First-principles data

| Crystal | Symmetry | Theory | Mean atomic volume [Å^3/atom] |
|---|---|---|---|
| GeTaN$_3$ | Pmn2$_1$ | r2SCAN meta-GGA | 12.3 |
| Ti2SiN4 | P-4m2 | r2SCAN meta-GGA | 10.0 |
| TaAu$_2$F$_3$ | R$\bar{3}$m | r2SCAN meta-GGA | 20.6 |
| Mo$_2$YLaN$_6$ | P2$_1$/m | r2SCAN meta-GGA | 15.5 |